First-principles data

* Rb2BiIO6 (Fm-3m, no. 225): TASK calculated bandgap energy 2.2 eV
* BeCdZn4S2TeSe3 (P1, no. 1): r2SCAN+D3(BJ) calculated bandgap energy 1.9 eV
* Cd4S3Se (I4/mmm, no. 139), -2% uniaxial strain along [100]: HSE06 calculated bandgap energy 0.8 eV
* Fe2PtPd (P4/mmm, no. 123), +1.6% biaxial strain in the (001) plane: HSE06 calculated bandgap energy 0.0 eV
* CoPtSi4 (P4/mmm, no. 123), at 9 GPa: HSE06 calculated bandgap energy 0.0 eV
* InAl3P2As2 (P-4m2), -1% uniaxial strain along [110]: mTASK calculated bandgap energy 2.4 eV
* CsKSe (P4/nmm, no. 129): sX-LDA calculated bandgap energy 2.6 eV
* Fe5Ge (Cmmm, no. 65): PBEsol (remark: doubtful: it relaxed to a cell whose proportions differ from the given one's by over 8%) calculated bandgap energy 0.0 eV
* ReMoB2 (Amm2, no. 38): HSE06 calculated bandgap energy 0.0 eV
* VRh2Ga (P4/mmm, no. 123): HSE06 calculated bandgap energy 0.0 eV
* ZrSSe (P3m1, no. 156), at 4.5 GPa: PBE0 calculated bandgap energy 1.5 eV; vs experimental value: ZrSSe (P-3m1): band gap = 1.46 eV (single crystal, n-type, approximate)
* RhPt2Zn3 (P4/mmm, no. 123): LDA calculated bandgap energy 0.0 eV